First-principles data

Task: estimate the r²SCAN ΔSCF on r²SCAN+rVV10 geometries result for a C atom (bonded to 3 H and O) of intact adsorbed MeOH on pristine monoclinic HfO2(-111) (at a coverage of 0.76/nm²) (remark: not checked against measurements).
Answer: C 1s XPS chemical shift from C bound to 3 H and one O in gaseous methanol -0.68 eV, initial-state part of the C 1s shift (relative to C bonded to 3 H and O in gaseous MeOH) 0.84 eV and final-state (screening) part of the C 1s shift (relative to C bonded to 3 H and O in gaseous MeOH) -1.52 eV

Q: What does r²SCAN ΔSCF on r²SCAN+rVV10 geometries give for a C atom (in CH3; bonded to 3 H, and to Ir of the surface) of the adsorbed product of the step SiMe3* → SiMe2* + Me* (earlier: SiMe3(NMe2) dissociates at its bond to NMe2) on bare Ir(111) (coverage 0.98 per nm²) (remark: not checked against measurements; the product may have lower forms)?
A: The C 1s BE shift from C attached to 3 H and one Si in TMSDMA vapor, after addition of the adsorbate-free substrate's work function is -1.31 eV, the C 1s core-level shift in the initial-state approximation, referenced to C bonded to 3 H and Si in gaseous Me3SiNMe2 and vacuum-aligned by adding the adsorbate-free surface's work function is 1.71 eV and the C 1s binding energy shift due to final-state screening (reference: carbon attached to 3 H and one Si in an isolated SiMe3(NMe2) molecule, after addition of the work function of the surface without adsorbate) is -3.02 eV.

Q: What does HSE06 ΔSCF on r²SCAN+rVV10 geometries give for a C atom (in CH3Al; bonded to 3 H and Al) of the adsorbed product of the step O-AlMe2* + H → O-AlMe* + CH4 (earlier: AlMe3 monomer binds at O-H and loses Me as CH4) on low-cristobalite SiO2 (101) facet terminated by single silanols at 4.9/nm² (at a coverage of 0.61/nm²) (remark: not checked against measurements; the product may have lower forms)?
A: The C 1s core-level shift with respect to C bound to 3 H and Al in gaseous TMA is -0.34 eV.

Q: What does PBEsol ΔSCF on r²SCAN+rVV10 geometries give for a C atom (bonded to H and 2 C) of intact adsorbed pyrrole on bare alpha-Al2O3 (0001) (at a coverage of 0.73/nm²) (remark: not checked against measurements)?
A: The core-level C 1s binding-energy shift (relative to C bonded to H and 2 C in gaseous pyrrole) is 0.08 eV.

Q: What does PBEsol ΔSCF on r²SCAN+rVV10 geometries give for a C atom (in C2H5; bonded to 3 H and C; one of 2 alike) of the adsorbed product of the step ZnEt* → Zn* + Et* (earlier: ZnEt2 dissociates at its bond to Et) on adsorbate-free Ru (0001) facet (at a coverage of 0.99/nm²) (remark: not checked against measurements; the product may have lower forms)?
A: The ΔE_B(C 1s) relative to C bonded to 3 H and C in ZnEt2(g), after adding the adsorbate-free surface's work function Φ is -0.63 eV.

Task: estimate the r²SCAN ΔSCF on r²SCAN+rVV10 geometries result for a C atom (in C5H7O; bonded to H and 2 C) of reacted acetylacetone (enol) (split into C5H7O (on Si) and OH (on Si)) on bare (100)-oriented silicon surface with asymmetric dimers in a primitive (2×2) pattern (at a coverage of 0.85/nm²) (remark: not checked against measurements; other products may be lower; less sure, as electrons probably drifted into a level that the hole pulls down).
Answer: C 1s CLS vs. gaseous acetylacetone (C site bonded to H and 2 C) -0.49 eV and final-state (screening) part of the C 1s shift (relative to C bonded to H and 2 C in gaseous Hacac) -2.54 eV

Task: estimate the r²SCAN ΔSCF on r²SCAN+rVV10 geometries result for a C atom (bonded to H, 2 C and Hf; one of 10 alike) of intact adsorbed HfCp2Me2 on Mo(110), with half a layer of O in threefold hollows (2×1) (coverage 0.89 per nm²) (remark: not checked against measurements; at best metastable, as a reacted form is lower; the hole is probably overscreened in this small cell; a charge-transfer final state, so the main line may lie higher).
Answer: core-level C 1s binding-energy shift (relative to C bonded to H, 2 C and Hf in gaseous HfCp2Me2, after adding the adsorbate-free surface's work function) 0.33 eV and final-state (screening) part of the C 1s shift (relative to C bonded to H, 2 C and Hf in gaseous HfCp2Me2, after adding the adsorbate-free surface's work function) -1.49 eV